At the DFT-r2SCAN level, Ba2AgAu2 (#71) shows a field gradient Vzz (Ba) of 4.28 ×10²¹ V/m², a field gradient's asymmetry (Ba) of 0.89, a quadrupole coupling size (Ba) of 24.4 MHz, a highest NQR line (Ba) of 13.7 MHz, a field gradient Vzz (Ag) of 11.0 ×10²¹ V/m² and a field gradient's asymmetry (Ag) of 0.37. According to DFT-r2SCAN, KLi2Au2As2 (#166) has a states at Fermi level with spin-orbit coupling of 0.14 per eV per atom. According to r2SCAN+SOC, Fr2YInBr6 (Fm-3m) has a valence spin splitting of 0.00 meV, a valence spin splitting coefficient α of 0.00 eV Å, a conduction spin splitting of 0.00 meV and a conduction spin splitting coefficient α of 0.00 eV Å. According to DFT-r2SCAN, YRh2Pt3 (#65) has a nearest neighbours (Rh–Rh) of 2.60 Å, a nearest neighbours (Rh–Pt) of 2.64 Å and a nearest neighbours (Y–Pt) of 3.03 Å.